PBE predicts that a (10-10) film of AlN (about 8 Å thick) has an EA of 3.0 eV. HSE06@PBE gives the (0001) surface of α-quartz SiO2 (P3121) (10.9 Å film) an EA of 4.2 eV. When SiO2 (phase not stated) is measured, the electron affinity is 0.9 eV.